CsPdBr$_{3}$ (Ibam, orthorhombic) was studied in r2SCAN+rVV10, where its mean atomic volume equals 34.0 Å^3/atom.
Nb$_{2}$Au (I4/mmm, tetragonal) was studied in r2SCAN, where its mean atomic volume equals 17.9 Å^3/atom.
TlAg$_{3}$Te$_{2}$ (Pmn2$_{1}$, orthorhombic) was studied in PBE, where its mean atomic volume equals 29.3 Å^3/atom.
Within r2SCAN, Ca$_{9}$Ag$_{2}$Zn$_{7}$ (Pmmm, orthorhombic) is found to have a mean atomic volume of 28.6 Å^3/atom.